Computed values

Q: What does PET-OMat-S (machine-learned potential) give for LaLi6Sc [R-3m] (remark: without LO-TO splitting)?
A: The maximum zone-center phonon frequency (no LO-TO splitting) is 324 1/cm.

Q: What does DFT (PBEsol) give for Al2AsSb [P-4m2] (remark: without LO-TO splitting)?
A: The maximum zone-center phonon frequency (no LO-TO splitting) is 356 1/cm.

Q: What does DFT-LDA give for PtInAl [F-43m] (remark: without LO-TO splitting)?
A: The maximum zone-center phonon frequency (no LO-TO splitting) is 228 1/cm.

Q: What does PET-OMat-S (machine-learned potential) give for PtPdSn2 [P-3m1] (remark: without LO-TO splitting)?
A: The maximum zone-center phonon frequency (no LO-TO splitting) is 195 1/cm.

Task: estimate the PET-OMat-S (machine-learned potential) result for TiSiC2 [R3m] (remark: without LO-TO splitting).
Answer: maximum zone-center phonon frequency (no LO-TO splitting) 733 1/cm

Task: estimate the MACE-MPA-0 (machine-learned potential) result for CoAgCu [P3m1] (remark: not the ground state; without LO-TO splitting).
Answer: maximum zone-center phonon frequency (no LO-TO splitting) 207 1/cm

Task: estimate the DFT-LDA result for MoSeTe [R3m] (+1.2% biaxial strain in the (0001) plane) (remark: without LO-TO splitting).
Answer: maximum zone-center phonon frequency (no LO-TO splitting) 318 1/cm

Task: estimate the DFT (PBEsol) result for Ba2SrSeO6 [Fm-3m] (remark: without LO-TO splitting).
Answer: maximum zone-center phonon frequency (no LO-TO splitting) 721 1/cm

Task: estimate the r2SCAN+D4 result for Bi2OSCl2 [P-4m2] (remark: without LO-TO splitting).
Answer: maximum zone-center phonon frequency (no LO-TO splitting) 372 1/cm

Q: What does rigid-ion Morse (force field) give for BaSrZr2O6 [Amm2] (remark: doubtful; without LO-TO splitting)?
A: The maximum zone-center phonon frequency (no LO-TO splitting) is 871 1/cm.

Task: estimate the PET-OMat-S (machine-learned potential) result for Hf2ZrCN2 [P-3m1] (remark: without LO-TO splitting).
Answer: maximum zone-center phonon frequency (no LO-TO splitting) 601 1/cm

Q: What does DFT (PBEsol) give for cubic diamond (C) (-1.5% equibiaxial strain in (001)) (remark: without LO-TO splitting)?
A: The maximum zone-center phonon frequency (no LO-TO splitting) is 1344 1/cm.
As measured, unstrained C (diamond, Fd-3m) has a highest zone-centre phonon of 1332 cm⁻¹ (single crystal, T2g, Raman).